Computed values

1. ScTiOsO₆ (P312): r²SCAN+U largest atom-resolved magnetic moment 1.32 Bohr magnetons, magnetization 0.00 T, lowest energy among non-FM spin configurations, referenced to FM -33 meV per magnetic atom
2. LaHfSbO5 (P2): r²SCAN+rVV10 calculated E_g 0.9 eV